Simulation summary

Q: What does r²SCAN give for FeCo4Al (P3m1)?
A: The largest atomic moment is 2.99 μB, the magnetisation is 1.66 T, the size of the spin polarisation at Fermi level is 57 % and the lead of parallel spins over the best other order is 97 meV per magnetic atom.

Q: What does r²SCAN give for Rb2Mn3O4 (C2/c)?
A: The density is 4.67 g/cm³, the energy above competing phases is 7 meV/atom and the cohesive energy is 4.25 eV/atom.

Q: What does r²SCAN give for Mn3FeS6 (P1)?
A: The shear modulus is 21 GPa and the Young's modulus is 58 GPa.

Task: estimate the HSE06, with r2SCAN's spin-orbit correction result for RbNbCl6 (C2/c).
Answer: calculated band gap in the photodiode 3.30 eV

Q: What does DD-RSH-CAM with spin-orbit coupling give for Dion–Jacobson RbLaNb2O7 (Imma)?
A: The calculated band gap is 4.8 eV.

Task: estimate the r²SCAN result for CoNiGa2 (P4/mmm).
Answer: density 9.02 g/cm³, energy above competing phases 35 meV/atom, cohesive energy 4.04 eV/atom and states at Fermi level 0.35 per eV per atom

Q: What does r2SCAN, with independent particles give for Th5Ge4S (I4/m)?
A: The film's extinction coefficient k at 365 nm is 2.25 and the film's refractive index n at 365 nm is 2.71.

Q: What does Boltzmann equation in r2SCAN give for RaPb3O4 (P-62c)?
A: The share of the lattice thermal conductivity that is tunnelling between modes at 300 K by the Boltzmann equation in r2SCAN is 15.63 %, the ratio of the best direction's lattice thermal conductivity to the worst's at 300 K by the Boltzmann equation in r2SCAN is 3.34, the lattice thermal conductivity in r2SCAN at 300 K in the worst direction is 0.73 W/(m K), the mean width of the phonons, as a share of their frequency, at 300 K by the Boltzmann equation in r2SCAN is 5.60 % and the mean lattice thermal conductivity at 300 K by the Boltzmann equation in r2SCAN is 1.30 W/(m K).